Calculated properties

DFT (PBEsol) gives MoPd3Rh5 (Imm2) a density of states within about 0.2 eV of the Fermi level of 1.002 states/eV per atom.
r²SCAN+rVV10 gives LiMgBi (Cmcm) a density of states within about 0.2 eV of the Fermi level of 0.404 states/eV per atom.
rev-vdW-DF2 predicts that ordered Ac2Si0.5Ge0.5I2 (P2/m) (under biaxial strain of +1.2% in the (001) plane) has a lattice constant a of 8.101 Å, a lattice constant b of 4.686 Å, a lattice constant c of 11.19 Å, a density of 6.106 g/cm³, a mean distance to the nearest neighbour of 3.284 Å and a shortest distance from Ac to its first shell of neighbours of 3.195 Å.
DFT (PBEsol) gives Hf7Mo (P4/mmm) a density of states within about 0.2 eV of the Fermi level of 1.476 states/eV per atom, a shear modulus (Hill average) of 40.73 GPa, a Young's modulus (Hill average) of 109.2 GPa, an elastic constant C11 of 183.2 GPa, an elastic constant C12 of 78.52 GPa and an elastic constant C13 of 94.58 GPa.
DFT (PBEsol) predicts that LuBiO2 (R-3m) (under uniaxial strain of -0.75% in the [0001] direction) has a volume of 17 Å³/atom.
DFT (PBEsol) gives Cu2Cr3SbS8 (R-3m) a net moment of 0.6 μB/atom.
HSE06+D3(BJ) predicts that C6H4S4 (P2_1/c) (at 3 GPa) has a calculated smallest direct gap of 1.868 eV.
DFT-LDA predicts that Zn2CrS4 (Aem2) (remark: doubtful: it includes the strain energy of another functional's geometry) has an energy relative to the I-42m order of 74.82 meV/atom.
PBEsol+SOC predicts that UPb (I4_1/amd) has a net moment of 1.3 μB/atom.
TM predicts that FeHf2Si2 (Immm) has a density of states within about 0.2 eV of the Fermi level of 0.614 states/eV per atom.
r2SCAN meta-GGA predicts that Ir4Mn (C2/m) (at 2 GPa) has a net moment of 0.0 μB/atom.
MACE-MPA-0 (machine-learned potential) gives Ti3InO (Cmcm) a lowest optical phonon at the zone centre (negative if imaginary) of 66.55 cm⁻¹.